Simulation summary

| Compound | Case | Method | Remark | Result |
|---|---|---|---|---|
| hydroxylated m-HfO2(-111) slab with 2.3 singly coordinated and 2.3 bridge-bonded OH groups per nm² of surface | N atom (bonded to 2 C and Si, and to Hf of the surface) of intact adsorbed trimethyl(pyrrolidino)silane, adsorption density 0.76 nm⁻² | PBEsol ΔSCF on r2SCAN+rVV10 geometries | not checked against measurements | core-level N 1s binding-energy shift (relative to N bonded to 2 C and Si in gaseous SiMe3(NC4H8)) 0.54 eV |
| bare MgO(100) | N atom (bonded to 3 H, and to Mg of the surface) of intact adsorbed NH3, coverage 0.71 per nm² | r2SCAN ΔSCF on r2SCAN+rVV10 geometries | not checked against measurements | N 1s binding energy shift relative to N bonded to 3 H in gas-phase NH3 -0.21 eV; initial-state contribution to the nitrogen 1s chemical shift from nitrogen with 3 bonded hydrogen neighbours in NH3 vapour 1.08 eV; final-state relaxation contribution to the N 1s chemical shift from nitrogen bonded to 3 hydrogen atoms in the free NH3 molecule -1.29 eV |
| bare NiAl(110) | N atom (bonded to H and 2 C, and to Al of the surface) of intact adsorbed HNEtMe, coverage 1.08 per nm² | r2SCAN ΔSCF on r2SCAN+rVV10 geometries | not checked against measurements | core-level N 1s binding-energy shift (relative to N bonded to H and 2 C in gaseous HNEtMe, after adding the adsorbate-free surface's work function) 0.37 eV; initial-state part of the N 1s shift (relative to N bonded to H and 2 C in gaseous HNEtMe, after adding the adsorbate-free surface's work function) 2.97 eV; final-state (screening) part of the N 1s shift (relative to N bonded to H and 2 C in gaseous HNEtMe, after adding the adsorbate-free surface's work function) -2.60 eV |
| hydroxylated anatase TiO2(001) at a terminal OH coverage of 4.7 nm⁻² | N atom (in C8H25HfN4; bonded to 2 C and Hf, and to Ti of the surface) of reacted Hf(NMe2)4 (turned into C8H25HfN4 (with H from the slab, on O and Ti)), adsorption density 0.78 nm⁻² | PBEsol ΔSCF on r2SCAN+rVV10 geometries | not checked against measurements; the real surface's full reconstruction is left out; other products may be lower | N 1s XPS peak shift in binding energy, with N bonded to 2 C and one Hf in vapor-phase Hf(NMe2)4 set to zero 0.16 eV |
| layer of SiO2 on top of Si3N4 | N atom (bonded to 3 Si at 1.68 to 1.76 Å; 3.8 Å from the defect's centre; 3.7 Å into the amorphous Si3N4 from the interface) at a Si dangling bond (backed by two N and one O) (charge -1; 0.2 Å into the amorphous Si3N4 from the interface) in a stack | r2SCAN ΔSCF on HSE06 geometries | atoms' shifts narrowly missed their lab check; one small model of the interface | N 1s binding energy shift with respect to the same atom without the defect -0.81 eV |
| bare Ru(0001) slab | N atom (bonded to 2 C and Zr, and to Ru of the surface; one of 3 alike) of intact adsorbed ZrCp(NMe2)3, adsorption density 0.99 nm⁻² | r2SCAN ΔSCF on r2SCAN+rVV10 geometries | not checked against measurements | N 1s core-electron binding energy shift ΔCEBE relative to N with 2 C and Zr as bonded neighbours in ZrCp(NMe2)3 vapour, after adding the work function of the surface without the adsorbate 0.99 eV; initial-state part of the N 1s shift (relative to N bonded to 2 C and Zr in gaseous ZrCp(NMe2)3, after adding the adsorbate-free surface's work function) 3.20 eV; final-state (screening) part of the N 1s shift (relative to N bonded to 2 C and Zr in gaseous ZrCp(NMe2)3, after adding the adsorbate-free surface's work function) -2.21 eV |
| pristine TiN (100) facet | N atom (bonded to 2 C) of intact adsorbed 1,2,4-triazole, adsorption density 0.86 nm⁻² | r2SCAN ΔSCF on r2SCAN+rVV10 geometries | not checked against measurements; a charge-transfer final state, so the main line may lie higher | core-level N 1s binding-energy shift (relative to N bonded to 2 C in gaseous triazole, after adding the adsorbate-free surface's work function) -2.49 eV; final-state (screening) part of the N 1s shift (relative to N bonded to 2 C in gaseous triazole, after adding the adsorbate-free surface's work function) -2.93 eV |
| Mo(110)-(2×1) with 0.5 ML of O in threefold hollow sites | N atom (in C2H6N; bonded to 2 C, and to 2 Mo of the surface) of the adsorbed product of the step Ti(NMe2)4 → Ti(NMe2)3* + NMe2*, adsorption density 0.89 nm⁻² | RPBE ΔSCF on r2SCAN+rVV10 geometries | not checked against measurements; the product may have lower forms | N 1s core-level shift (CLS) from N bonded to 2 C and one Ti in an isolated TDMAT molecule, referred to the vacuum level by adding the adsorbate-free slab's work function 0.44 eV |
| bare Si(100), with buckled dimers (p(2×2)) | N atom (in H8NSi3; bonded to 3 Si) of reacted trisilylamine (split into H8NSi3 (on Si) and H (on Si)), coverage 0.85 per nm² | PBEsol ΔSCF on r2SCAN+rVV10 geometries | not checked against measurements; other products may be lower | N 1s binding energy shift relative to N bonded to 3 Si in gas-phase SiH3(NSi2H6) -0.66 eV |
| pristine RuAl (110) facet | N atom (bonded to 2 C and Zr, and to Al of the surface) of intact adsorbed ZrCp(NMe2)3, adsorption density 1.00 nm⁻² | PBEsol ΔSCF on r2SCAN+rVV10 geometries | not checked against measurements | N 1s core-electron binding energy shift ΔCEBE relative to N with 2 C and Zr as bonded neighbours in ZrCp(NMe2)3 vapour, after adding the work function of the surface without the adsorbate 0.24 eV |
| Ir(111), with a quarter layer of O in fcc hollows (2×2) | N atom (bonded to 2 C and Zr; N-C 1.45 Å, N-Zr 2.11 Å) of intact adsorbed ZrCp(NMe2)3, coverage 0.98 per nm² | RPBE ΔSCF on r2SCAN+rVV10 geometries | not checked against measurements; the hole is probably overscreened in this small cell; a charge-transfer final state, so the main line may lie higher | N 1s core-electron binding energy shift ΔCEBE relative to N with 2 C and Zr as bonded neighbours in ZrCp(NMe2)3 vapour, after adding the work function of the surface without the adsorbate 0.27 eV |
| α-cristobalite SiO2(101) with 4.9 Q³ silanols/nm² | N atom (in C12H31AlN3; bonded to 2 C and Al; accepting an H bond from O) of reacted Al(NEt2)3 (turned into C12H31AlN3 (with H from the slab, on O)), adsorption density 0.61 nm⁻² | r2SCAN ΔSCF on r2SCAN+rVV10 geometries | not checked against measurements; other products may be lower | core-level N 1s binding-energy shift (relative to N bonded to 2 C and Al in gaseous Al(NEt2)3) 0.48 eV; initial-state part of the N 1s shift (relative to N bonded to 2 C and Al in gaseous Al(NEt2)3) 1.03 eV; final-state (screening) part of the N 1s shift (relative to N bonded to 2 C and Al in gaseous Al(NEt2)3) -0.55 eV |